Bi4SSb2Te8 (space group C2/m, #12) by DFT-PBE (remark: doubtful: the gap is so narrow that the bands may be inverted) → hole mass (harmonic mean over directions) 0.137 m_e